First-principles data

TlAgS (Pnma)
functional: r²SCAN+rVV10
total magnetic moment per atom: 0.00 Bohr magnetons per atom

BiPd$_2$ (I4/mmm, no. 139)
functional: PBE
total magnetic moment per atom: 0.00 Bohr magnetons per atom

RbAsO2 (Pbcm)
functional: r²SCAN+rVV10
total magnetic moment per atom: 0.00 Bohr magnetons per atom

BiAg$_3$Mg$_4$ (P4/mmm, no. 123)
functional: r2SCAN
total magnetic moment per atom: 0.00 Bohr magnetons per atom

Tb$_2$Ca$_3$Si$_3$O$_{12}$ (Ia-3d, no. 230)
functional: PBEsol
remark: 4f moments left out
total magnetic moment per atom: 0.00 Bohr magnetons per atom

TaNS (R-3m, no. 166)
functional: r²SCAN+rVV10
total magnetic moment per atom: 0.00 Bohr magnetons per atom

PtRbAs (P2$_1$3, no. 198)
functional: r2SCAN
total magnetic moment per atom: 0.00 Bohr magnetons per atom

Sr$_2$ClF$_3$ (P-3m1, no. 164)
functional: r2SCAN
total magnetic moment per atom: 0.00 Bohr magnetons per atom

HgZn4Te5 (I-4)
functional: r²SCAN+rVV10
total magnetic moment per atom: 0.00 Bohr magnetons per atom

CdBrCl (Pnma, no. 62)
functional: r²SCAN+D4
total magnetic moment per atom: 0.00 Bohr magnetons per atom

YLuTe$_3$ (R-3, no. 148)
functional: r²SCAN+rVV10
total magnetic moment per atom: 0.00 Bohr magnetons per atom

Nb2Te4O13 (P21/c)
functional: r²SCAN+D4
total magnetic moment per atom: 0.00 Bohr magnetons per atom

LiC$_8$ (R3m, no. 160)
functional: r²SCAN+rVV10
total magnetic moment per atom: 0.00 Bohr magnetons per atom

Zr$_2$SiSb$_3$ (P4/nmm, no. 129)
functional: r²SCAN+rVV10
total magnetic moment per atom: 0.00 Bohr magnetons per atom

SbOI (Cmce)
functional: vdW-DF3-opt2
total magnetic moment per atom: 0.00 Bohr magnetons per atom

Li2HfSe3 (C2/m)
functional: r2SCAN
total magnetic moment per atom: 0.00 Bohr magnetons per atom